First-principles data

Calculations on TiTaCo2Si2 (No. 31) (uniaxial strain ε = +0.5% along [001]) with MACE-MPA-0 (machine-learned potential) yield an E_strain of 0.255 meV atom⁻¹ and a stress along the uniaxial loading direction (positive for tension) of 1.231 GPa.
Calculations on FeNiB2 (No. 38) (uniaxial strain ε = +2.4% along [010]) with PET-OMat-S (machine-learned potential) yield an E_strain of 3.655 meV atom⁻¹ and a stress along the uniaxial loading direction (positive for tension) of 6.085 GPa.
Calculations on LaYAl2O6 (Imm2) (-3% uniaxial strain along [001]) with DFT-PBEsol yield an E_strain of 10.64 meV atom⁻¹ and a stress along the uniaxial loading direction (positive for tension) of -10.66 GPa.
Calculations on FeNi2TeO6 (No. 146) (-1% biaxial strain parallel to (0001)) with PET-OMat-S (machine-learned potential) (remark: not the ground state) yield an E_strain of 2.124 meV atom⁻¹ and a mean in-plane stress (negative in compression) of -3.150 GPa.
With revTPSS, we obtain for CdGeS2 (No. 140) (+2.4% biaxial strain parallel to (001)) (remark: doubtful: it includes the strain energy of another functional's geometry) an E_strain of -0.274 meV atom⁻¹.
Calculations on Y3Sc2Al2N7 (No. 160) (-1% biaxial strain parallel to (0001)) with DFT-PBE yield an E_strain of 3.263 meV atom⁻¹ and a mean in-plane stress (negative in compression) of -4.302 GPa.
With DFT-PBE, we obtain for ordered Si0.5Ge0.5 (No. 8) (biaxially strained by +1.6% in the (001) plane, cell otherwise fixed) an E_strain of 6.376 meV atom⁻¹ and a mean in-plane stress (negative in compression) of 2.833 GPa.
With DFT-PBEsol, we obtain for an ultrathin sheet of ZrSnS2Se2 (uniaxial Δa/a0 = +2% at fixed transverse dimensions, with a the shortest lattice vector) an E_strain of 3.273 meV atom⁻¹ and a 2D uniaxial stress σ (positive in tension) of 1.322 N/m.
Calculations on TaMnCoAl (No. 216) (uniaxial strain ε = +0.75% along [110]) with MACE-MPA-0 (machine-learned potential) yield an E_strain of 0.619 meV atom⁻¹ and a stress along the uniaxial loading direction (positive for tension) of 2.026 GPa.
With rigid-ion Morse (force field), we obtain for BaSrTi2O6 (No. 225) (+1.5% biaxial strain parallel to (110)) an E_strain of 5.912 meV atom⁻¹ and a mean in-plane stress (negative in compression) of 4.953 GPa.
With AM05, we obtain for an ultrathin sheet of B2PN (both in-plane lattice constants changed by -1.5%) an E_strain of 12.92 meV atom⁻¹ and a mean normal membrane stress (tension positive) of -3.934 N/m.
Calculations on cubic Cs3AlF6 (uniaxial strain ε = +0.5% along [110]) with PET-MAD-S 1.6 (machine-learned potential) yield an E_strain of 0.035 meV atom⁻¹ and a stress along the uniaxial loading direction (positive for tension) of 0.128 GPa.